Crystal & Space group & System & Method & Remark & Result \\
\hline
In4B2P5Sb & P3m1 & on the lattice of Ga4B2P5Sb & rMS-RPBEl & doubtful & N(E) within ~0.4 eV of E$_F$ 0.134 states/eV per atom \\
LiH$_3$NBr & P2$_1$ & fixed LiH$_3$NI cell & rev-vdW-DF2 & - & direction-averaged hole mass m$_h$ (harmonic mean) 2.049 mₑ \\